## the gas-phase dissociative ionization e⁻ + GaH3(NHMe2) → GaH2(NHMe2) + H⁺ + 2 e⁻
CCSD(T)//ωB97X-D3(BJ) results
remark: not checked against measurements
thermodynamic threshold energy at 0 K: 17.18 eV

## gas-phase dissociative electron attachment e⁻ + GaCl2(NEt2) → GaCl(NEt2) + Cl⁻
PBE0-D3(BJ)//ωB97X-D3(BJ) results
remark: not checked against measurements
thermodynamic threshold energy at 0 K: 0.76 eV

## SiH3⁻ formation from (CH2SiH3)2 by gas-phase DEA with loss of neutral SiH3CH2CH2, parent molecule: 1,4-disilabutane
r2SCAN-D4//ωB97X-D3(BJ) results
remark: not checked against measurements
thermodynamic threshold energy at 0 K: 1.89 eV

## the gas-phase ion-pair formation e⁻ + SF3Cl → SF2Cl⁺ + F⁻ + e⁻
PBE0-D3(BJ)//ωB97X-D3(BJ) results
remark: not checked against measurements
thermodynamic threshold energy at 0 K: 8.60 eV